DFT results

## brownmillerite Sr2In2O5 (space group Ima2), -2% uniaxial strain along [001]
SevenNet-l3i5 (machine-learned potential) results
E(ε) − E(0): 2.441 meV/atom
σ (uniaxial, tension positive): -2.389 GPa

## polar orthorhombic HfO2 (space group Pca2_1), (001) plane strained biaxially by +2%
PBE results
remark: doubtful
E(ε) − E(0): 10.65 meV/atom

## YSc2Al3N6 (space group C2/m), (001) plane strained biaxially by +1%
PET-OMAD-S (machine-learned potential) results
E(ε) − E(0): 2.900 meV/atom
mean biaxial stress (tension positive): 4.378 GPa

## HfRhGe (space group P-62m), (0001) plane strained biaxially by +0.75%
PET-OMAD-S (machine-learned potential) results
E(ε) − E(0): 1.213 meV/atom
mean biaxial stress (tension positive): 1.666 GPa

## Cd2ZnSeTe2 (space group Imm2), (100) plane strained biaxially by +3%
SevenNet-0 (machine-learned potential) results
E(ε) − E(0): 10.44 meV/atom
mean biaxial stress (tension positive): 1.760 GPa

## In2Al2PBi3 (space group Pmm2), (010) in-plane biaxial strain of +2.4%, no out-of-plane cell relaxation
PBEsol results
E(ε) − E(0): 11.12 meV/atom
mean biaxial stress (tension positive): 2.229 GPa

## Mo2S3Se (space group P3m1), +1% strain along [1-100], no Poisson relaxation
PBE+D3(BJ) results
E(ε) − E(0): 1.064 meV/atom
σ (uniaxial, tension positive): 2.132 GPa

## Sn2S3Se (space group Pmc2_1), under uniaxial strain of +2% in the [010] direction
PBE+D3(BJ) results
E(ε) − E(0): 2.996 meV/atom
σ (uniaxial, tension positive): 2.058 GPa

## Ga2ScInO6 (space group R3), -3% biaxial strain in the (0001) plane, other dimensions held
PBEsol results
E(ε) − E(0): 32.37 meV/atom
mean biaxial stress (tension positive): -16.99 GPa

## perite (PbBiO2Cl), sheared by +6.75% between the [010] and [001] axes
BLYP results
E(ε) − E(0): 1.649 meV/atom
shear stress: 0.386 GPa

## In3PSb2 (space group Imm2), +1.5% uniaxial strain along [100], other dimensions held
revPBE results
E(ε) − E(0): 1.221 meV/atom
σ (uniaxial, tension positive): 1.067 GPa

## SnSi2Ge3 (space group Imm2), (001) plane strained biaxially by -2.4%
PBEsol results
E(ε) − E(0): 11.44 meV/atom
mean biaxial stress (tension positive): -3.296 GPa

## Ba2RuTaO6 (space group P4/mmm), (001) plane strained biaxially by +3.6%
SevenNet-0 (machine-learned potential) results
E(ε) − E(0): 29.53 meV/atom
mean biaxial stress (tension positive): 9.163 GPa

## Fe5B2P (space group I4/mcm), (001) plane strained biaxially by +3%
PBEsol results
remark: doubtful
E(ε) − E(0): 14.49 meV/atom

## GeSi4C5 (space group I-4m2), under uniaxial strain of -2.4% in the [110] direction
WC results
remark: doubtful: it includes the strain energy of another functional's geometry
E(ε) − E(0): 6.683 meV/atom

## BaSrZr2O6 (space group Amm2), under uniaxial strain of +0.5% in the [001] direction
PBEsol results
E(ε) − E(0): 0.175 meV/atom
σ (uniaxial, tension positive): 0.973 GPa

## ilmenite-type CdSnO3, +2.4% strain along [0001], no Poisson relaxation
PET-OMAD-S+D3(BJ) (machine-learned potential) results
E(ε) − E(0): 3.654 meV/atom
σ (uniaxial, tension positive): 3.804 GPa

## WMo2N3 (space group C2/m), under uniaxial strain of +1.2% in the [001] direction
SevenNet-0 (machine-learned potential) results
E(ε) − E(0): 3.222 meV/atom
σ (uniaxial, tension positive): 8.434 GPa

## HfGeW2O10 (space group Pmm2), (001) plane strained biaxially by -1%
SevenNet-l3i5 (machine-learned potential) results
E(ε) − E(0): 3.644 meV/atom
mean biaxial stress (tension positive): -4.509 GPa

## TiVGeSi3 (space group C2), under uniaxial strain of -1.6% in the [001] direction
PET-MAD-S 1.6 (machine-learned potential) results
E(ε) − E(0): 3.773 meV/atom
σ (uniaxial, tension positive): -5.677 GPa

## In4N3Cl3 (space group Cm), (001) plane strained biaxially by +1%
PET-MAD-S 1.6+D3(BJ) (machine-learned potential) results
E(ε) − E(0): 1.208 meV/atom
mean biaxial stress (tension positive): 0.962 GPa

## Pt2Pd2GeSi3 (space group Pm), -2.25% strain along [010], no Poisson relaxation
SevenNet-l3i5 (machine-learned potential) results
E(ε) − E(0): 3.997 meV/atom
σ (uniaxial, tension positive): -3.742 GPa

## SnGe (space group P6_3mc), (11-20) in-plane biaxial strain of +2.4%, no out-of-plane cell relaxation
LDA results
E(ε) − E(0): 13.69 meV/atom
mean biaxial stress (tension positive): 3.012 GPa

## CaCo4O8 (space group R-3m), under uniaxial strain of +2% in the [0001] direction
PET-OMat-S (machine-learned potential) results
E(ε) − E(0): 1.408 meV/atom
σ (uniaxial, tension positive): 1.939 GPa